[r2SCAN+rVV10 with HSE06 band edges] cubic BeTe(100)/cubic GaAs(100) interface, coincidence cell 2 (remark: this method missed its lab check): band offset CBM(BeTe) − CBM(GaAs) = 1.07 eV
[DFT-HSE06] cubic C(110)/cubic BN(110) interface (remark: this method missed its lab check): band offset CBM(C) − CBM(BN) = 1.12 eV
[r2SCAN+rVV10 with HSE06 band edges] cubic ZnSe(110)/tetragonal CuInS2(110) interface (remark: this method missed its lab check): band offset CBM(ZnSe) − CBM(CuInS2) = 0.79 eV
[DFT-HSE06] cubic GaSb(110)/cubic InP(110) interface (remark: this method missed its lab check): band offset CBM(GaSb) − CBM(InP) = 0.34 eV